DFT results

Ca3N2 (P-3m1)
functional: r2SCAN
energy of formation: -0.87 eV per atom
measured: Ca3N2 (pseudo-hexagonal): formation enthalpy -105 kcal/mol (298 K)

Mo<sub>3</sub>Mn<sub>3</sub>B<sub>8</sub> (#25)
functional: r2SCAN
computed band gap: 0.00 eV

MgIrPtB (#38)
functional: r2SCAN
mean Bader basin volume (Mg): 5.3 Å³
mean Bader basin volume (Ir): 19.8 Å³
mean Bader basin volume (Pt): 21.3 Å³
mean Bader basin volume (B): 6.2 Å³

Zn<sub>2</sub>ScAsO<sub>6</sub> (#15)
functional: r2SCAN
quadrupole coupling size (Sc): 27.8 MHz
highest NQR line (Sc): 5.95 MHz
field gradient Vzz (As): -4.45 ×10²¹ V/m²
field gradient's asymmetry (As): 0.86
quadrupole coupling size (As): 33.4 MHz
highest NQR line (As): 18.7 MHz

C<sub>13</sub>H<sub>11</sub>FeNO (#2)
functional: r²SCAN+rVV10
field gradient Vzz (N): -7.80 ×10²¹ V/m²
field gradient's asymmetry (N): 0.28
quadrupole coupling size (N): 3.86 MHz
highest NQR line (N): 3.16 MHz
field gradient Vzz (Fe): 10.4 ×10²¹ V/m²
field gradient's asymmetry (Fe): 0.25

CaMn2O4 (Cmcm)
functional: r²SCAN+U
hole mass (along a): 0.36 m_e
hole mass (along b): 16 m_e

NbVMn2 (Pmma)
functional: r2SCAN
permittivity at 633 nm (ε1): 5.2
permittivity at 633 nm (ε2): 20

C<sub>10</sub>H<sub>14</sub>ClNO<sub>3</sub> (#4)
functional: r²SCAN+rVV10
mean Bader basin volume (C): 9.4 Å³
mean Bader basin volume (H): 5.2 Å³
mean Bader basin volume (O): 16.8 Å³
mean Bader basin volume (N): 12.3 Å³
mean Bader basin volume (Cl): 32.9 Å³

orthorhombic CaGe<sub>2</sub>O<sub>5</sub>
functional: GW (G₀W₀@r²SCAN)
computed least direct gap: 5.72 eV
quasiparticle weight at valence top: 0.79
quasiparticle weight at conduction bottom: 0.84
computed band gap with spin-orbit coupling: 5.72 eV
computed least direct gap with spin-orbit coupling: 5.72 eV

C17H16O4S2 (C2/c)
functional: r²SCAN+rVV10
electron density of states mass: 6.5 m_e
effective density of conduction states at 300 K: 4.2e+20 per cm³
distance to the next conduction band: 0.08 eV
hole mass: 4.8 m_e
hole density of states mass: 4.5 m_e
effective density of valence states at 300 K: 2.4e+20 per cm³

Ac<sub>3</sub>CrN<sub>5</sub> (#140)
functional: HSE06
computed least direct gap: 1.24 eV
computed band gap with spin-orbit coupling: 1.01 eV
computed least direct gap with spin-orbit coupling: 1.07 eV

C<sub>6</sub>H<sub>6</sub>AgClN<sub>4</sub>O<sub>4</sub> (#2)
functional: r²SCAN+rVV10
electron mass (along c): 0.97 m_e
electron mass (at 14° from the normal to the bc plane): 9.3 m_e
electron mass (at 16° from b): 33 m_e

Cu<sub>3</sub>O<sub>2</sub>(BO<sub>3</sub>) (#14)
functional: r2SCAN
bulk over shear modulus: 1.58
longitudinal sound speed: 4.91 km/s
transverse sound speed: 2.87 km/s
mean sound speed: 3.19 km/s
Debye temperature: 440 K
minimum lattice thermal conductivity: 1.3 W/(m K)

Cs5IrO6 (C2/m)
functional: HSE06
computed least direct gap: 1.03 eV

C10H16BrN3 (Cc)
functional: r²SCAN+rVV10
elastic constant (C11): 12.5 GPa
elastic constant (C12): 9.9 GPa
elastic constant (C13): 9.5 GPa
elastic constant (C22): 13.1 GPa
elastic constant (C23): 10.1 GPa
elastic constant (C33): 24.0 GPa

CuMgIn4S8 (R3m)
functional: r2SCAN
remark: metallic, and in good metals electrons carry most of the heat
bulk over shear modulus: 3.11
longitudinal sound speed: 4.93 km/s
transverse sound speed: 2.34 km/s
mean sound speed: 2.63 km/s
Debye temperature: 281 K
minimum lattice thermal conductivity: 0.69 W/(m K)